First-principles data

DFT-r2SCAN run on ZrTiSbP (space group P-6m2, no. 187), Sb-121 Moessbauer spectrometry finished: site-averaged isomer shift δIS (rel. to InSb) = 1.09 mm/s
r²SCAN+rVV10 run on SiSb2 (space group Pbam, no. 55), Sb-121 Moessbauer spectrometry finished: site-averaged isomer shift δIS (rel. to InSb) = -1.80 mm/s
DFT-r2SCAN run on Ti4Ta2C3Sb3 (space group C2/c, no. 15), Sb-121 Moessbauer spectrometry finished: site-averaged isomer shift δIS (rel. to InSb) = 0.42 mm/s
DFT-r2SCAN run on LaRhIrSb2 (space group P4/nmm, no. 129), Sb-121 Moessbauer spectrometry finished: site-averaged isomer shift δIS (rel. to InSb) = 2.18 mm/s